Formula; Symmetry; Functional; Remark; Net magnetic moment [μB/atom]
Mg4RhAu6Ga6; Im-3m; r²SCAN; -; 0.00
W2ZnCdN4; P-3m1; r2SCAN+rVV10; -; 0.00
DyCsSb2TeSe4; Pnma; r2SCAN+rVV10; 4f moments left out; 0.00
WLaB4; P6/mmm; r²SCAN; -; 0.00
ScSbTe3; Pnma; r2SCAN+rVV10; -; 0.00
Sc2LiO3; Immm; r²SCAN; -; 0.00
MnPd8; I4/mmm; r²SCAN; -; 0.73
TaLi8O6; P-1; r²SCAN; -; 0.00
Pb4CaTe5; I4/m; r2SCAN+rVV10; -; 0.00
PbTi2GeW2O12; Pc; r²SCAN; -; 0.00
SnGe2O6; P321; r²SCAN; -; 0.00
GaInZnAs2S; Cm; r²SCAN; -; 0.00
ZrHfMgN3; C2/m; r²SCAN; -; 0.00
Ta2Hf3C5; Immm; r²SCAN; -; 0.00
CdMg2Sb6; I4122; r2SCAN+rVV10; -; 0.00
LiNd2Te8Se2; P-4m2; vdW-DF3-opt2; 4f moments left out; 0.00
Ti2Ba5N6; P-1; HSE06; -; 0.00
ScAs; P-6m2; r²SCAN; -; 0.00
Bi2SmCa; R-3m; PBEsol; 4f moments left out; 0.00
GaY3N; Pm-3m; r²SCAN; -; 0.00
W2TaCsN6; I41/a; r²SCAN; -; 0.00
Ce3La2CaBa2O12; Amm2; r²SCAN; -; 0.00
PtNiSe2Br2; P-3m1; r2SCAN+rVV10; the magnetic order is undecided; 0.33
Nb4Ta2Hf; I4/mmm; r²SCAN; -; 0.00
AlV3Ta2; P63/mmc; PBEsol; -; 0.00
Ta2ScCN2; R-3m; r²SCAN; -; 0.00
WGe2; I4/mmm; r²SCAN; -; 0.00
ThRu4As10P2; C2/m; r²SCAN; -; 0.00
Te3Se3; R3; HSEsol; -; 0.00
SnBeCs2Te4; C2/c; r²SCAN; -; 0.00
Pt3Sr2BaH12; C2/c; r2SCAN+rVV10; -; 0.00
MgAu2O4; I41/amd; r²SCAN; -; 0.00